Computed values

Q: What does HSE06 give for a Mg-on-Ga substitution paired with a missing Ga atom in GaP (remark: Mg_Ga–v_Ga can rearrange into a lower defect)?
A: The net spin moment (charge -2) is 0 μB, the net spin moment (charge -3) is 1 μB and the net spin moment (charge -4) is 0 μB.

Task: estimate the HSE06 result for F on O's site in VO(PO4) in P4/n (site 8g at 0.05 0.73 0.78) (remark: further charges may be stable).
Answer: transition level above valence band (+1/0) 1.92 eV and transition level below conduction band (+1/0) 1.18 eV

Q: What does r²SCAN+rVV10 with HSE06 band edges give for Se vacancy in Tc3Se4I in P21/c (site 4e at 0.3 0.6 0.26, in the growth that favours it most)?
A: The formation energy with Fermi level at valence band top (charge +1) is 1.48 eV and the formation energy with Fermi level at valence band top (charge 0) is 1.77 eV.

Task: estimate the r2SCAN result for a (110)-oriented surface of V4Co5Sb5 in I-4, tetragonal (terminated by half a layer of Sb, with Co beneath).
Answer: outer atoms move out from slab middle (Sb) -0.06 Å

Q: What does HSE06 give for a random substitutional alloy of GaN0.036As0.964 in F-43m, cubic?
A: The theoretical band gap with spin-orbit coupling is 0.98 eV, the theoretical gap bowing is 9.65 eV and the bowing with spin-orbit coupling is 9.58 eV.

Q: What does HSE06 give for a P-on-Si substitution paired with a missing Si atom in 4H-SiC (remark: P_Si–v_Si can rearrange into a lower defect)?
A: The transition level above valence band (0/-1) is 1.75 eV, the transition level below conduction band (0/-1) is 1.39 eV, the transition level above valence band (-1/-2) is 2.32 eV, the transition level below conduction band (-1/-2) is 0.82 eV, the transition level above valence band (-2/-3) is 2.73 eV and the transition level below conduction band (-2/-3) is 0.41 eV.

Task: estimate the PBE0 result for a Ca-on-Y substitution paired with a Hf-on-Y substitution in bixbyite Y2O3.
Answer: transition level above valence band (+1/0) 0.78 eV and transition level above valence band (0/-1) 5.79 eV

Q: What does r2SCAN give for a (110)-oriented surface of CdSiN2 in Pna2_1, orthorhombic (CdN-terminated, with Cd beneath, from the bulk band edges)?
A: The electron affinity is 3.0 eV.